r2SCAN run on Nd8PoO31As7F (P1, triclinic) finished: formation enthalpy = -2.54 eV atom⁻¹
r2SCAN run on cesium scandium zirconium nitride (CsSc4Zr3N8) (R-3m, rhombohedral) finished: formation enthalpy = -1.86 eV atom⁻¹
HSE06 run on magnesium zinc oxide (Mg4ZnO5) (Cmcm, orthorhombic) finished: formation enthalpy = -2.52 eV atom⁻¹
r2SCAN+D4 run on CuAl2O3(OH) (P21/c) finished: formation enthalpy = -2.41 eV atom⁻¹
r2SCAN run on yttrium scandium oxide (Y2ScO4) (Cmc2_1, orthorhombic) finished: formation enthalpy = -3.59 eV atom⁻¹
r2SCAN run on CoNi (R-3m) finished: formation enthalpy = 0.02 eV atom⁻¹
B3LYP run on gold indium aluminum sulfide (Au17InAl18S36) (Amm2, orthorhombic) finished: formation enthalpy = -0.93 eV atom⁻¹
HSE06 run on LiHgGaS3 (C2221) finished: formation enthalpy = -0.85 eV atom⁻¹